First-principles data

- wurtzite GaN (P63mc), Li_{Ga}–O_{N} pair, charge +1, spin 1, about C1 symmetry, nucleus: Ga with 4 N at 1.93 to 1.95 Å, 1.95 Å from the atom with the most spin, the 2nd highest in isotropic coupling's size of 3 such: PBEsol on HSE06 geometries (remark: the isotropic part lacks core polarization) isotropic ⁶⁹Ga hyperfine coupling a -35.2 MHz, axial ⁶⁹Ga hyperfine coupling b (A∥ = a + 2b) 0.95 MHz
- Ti monomer at an A step (square microfacet) on Au(111): r2SCAN+rVV10 (remark: the adatom is metastable, as it's lower once it enters or rearranges the surface) energy at the step's foot relative to the terrace -1.059 eV
- α-cristobalite SiO2(101) surface with 4.9 single silanol groups per nm², Ta atom (bonded to 5 Br, and to O of the surface) of intact adsorbed TaBr5, surface concentration Γ = 0.61 nm⁻²: r2SCAN ΔSCF on r2SCAN+rVV10 geometries (remark: its lab check passed, but had no case like this; its calibration, in a metal, may not carry over; less sure for a transition metal in a compound) core-level Ta 4f7/2 binding energy (from the vacuum level of the adsorbate-free surface, calibrated to one measured line) 32.33 eV
- TiSi2O6 glass, one CH4 molecule: PBE0-D3(BJ) on r2SCAN+rVV10 geometries (remark: not checked against measurements; a learned potential made the glass; in some cells a lower path may be missing) barrier to permeation (highest point of the easiest path through the glass, relative to the free gas, median over 5 cells) 1.79 eV
- interstitial hydrogen in the Σ5 (210)[001] symmetrical tilt grain boundary of face-centred cubic Cu, 0 K tensile test normal to the grain boundary with no lateral cell relaxation, one H atom for every 0.14 nm² of boundary, 30-site bicrystal model measuring 3.6 Å in its narrowest direction with a boundary every 12 Å: r2SCAN meta-GGA mean lateral stress (at the highest normal stress, tension positive) 9.2 GPa, shear stress on the boundary plane (at the highest normal stress) 0.0 GPa
- dissociative electron capture by gaseous AsH2(NiPr2) to form the AsH2⁻ anion and neutral NiPr2: B2GP-PLYP-D3(BJ)//ωB97X-D3(BJ) (remark: not checked against measurements) thermochemical threshold energy at 0 K 1.06 eV
- monoclinic ZrO2, point defect Tc_{Zr}, spin state with total moment 0 μB for defect charge +3 and 1 μB for defect charge +2: HISS mass-weighted displacement ΔQ between the charge states (+3/+2) 2.05 amu^½ Å, largest displacement of an atom between the charge states (+3/+2) 0.18 Å
- reaction Ru(acac)2(CO)2(g) + 10/3 O3(g) → Ru(s) + 4 CO2(g) + 8 CO(g) + 7 H2(g), acac: acetylacetonate: r2SCAN+rVV10//rev-vdW-DF2 (remark: this method missed its lab check, putting depositions too far uphill) electronic reaction energy -13.19 eV, reaction free energy with each gas at 1 bar (200 °C) -24.70 eV, reaction free energy with each gas at 1 bar (300 °C) -26.73 eV, reaction free energy with each gas at 1 bar (400 °C) -28.76 eV
- zinc-blende InP (F-43m), As on In's site, charge +1, spin 1/2, about Td symmetry, nucleus: In with 4 P at 2.55 to 2.61 Å, 2.61 Å from the atom with the most spin, mean of 12 alike: HSE06 hybrid DFT (remark: the isotropic part lacks core polarization) isotropic ¹¹⁵In hyperfine coupling a -10.9 MHz, axial ¹¹⁵In hyperfine coupling b (A∥ = a + 2b) 1.57 MHz
- α-Al2O3, Cl_{O}–F_{O} pair, minimum-energy configuration at every charge state: DD-r2SCAN (remark: the pair may not be bound; not checked against measurements) relaxation volume (charge +2, Fermi level at the valence band top) 15.1 Å³, relaxation volume (charge +2, Fermi level at the conduction band bottom) 31.2 Å³, slope of the formation energy with tensile biaxial strain in the (001) plane (charge +2, Fermi level at the valence band top) -144 meV/%, slope of the formation energy with tensile strain under uniaxial stress along [100] (charge +2, Fermi level at the valence band top, minimum over orientations) -97 meV/%, slope of the formation energy with tensile strain under uniaxial stress along [100] (charge +2, Fermi level at the valence band top, maximum over orientations) -27 meV/%
- Si2N2O glass, reaction Si-O + CH3OH → Si-OCH3 + H-O of one molecule with one Si-O bond, at the bond with the lowest TS energy found: PBE0-D3(BJ) on r2SCAN+rVV10 geometries (remark: barely checked against measurements; a learned potential made the glass; probably about 0.2 eV too low, to judge by coupled cluster on molecules; the attacked bond doesn't fully break) activation barrier (from the molecule's lowest state beside the bond) 0.57 eV
- acid ionization of [Al(C10H13N2O8)(H2O)] to [Al(C10H12N2O8)]⁻ and H⁺ with loss of H2O in aqueous solution, ligand, in any protonation state: ethylenediaminetetraacetate: r2SCAN-D4/SMD//B3LYP-D4 with no outer waters and a literature proton hydration energy (remark: the same calculation in ωB97M-V/SMD missed its lab check; the method's mean absolute error on like measurements is 4.0 log units) pKa at 25 °C -2.7